First-principles data

At the DFT (r2SCAN) level, Fr2NbTe3O12 (R-3m) shows an average volume per atom of 15.6 Å3/atom.
According to DFT (r2SCAN), Ca8Cr3N8 (C2/m) has a DOS(EF) of 0.28 per eV per atom.
According to DFT (r2SCAN), SrPtAu11 (C2/m) has a DOS at EF with SOC of 0.27 per eV per atom.
According to r2SCAN shifted to the HSE06 gap, NiCr2S4 (C2/m) has a n(0) of 3.41, an ε∞ of 11.6, a real refractive index (589 nm) of 3.88, a birefringence in the long-wavelength limit of 0.238, a Δn(589 nm) of 0.708 and a direct absorption edge (α = 1 μm⁻¹) of 1.65 eV.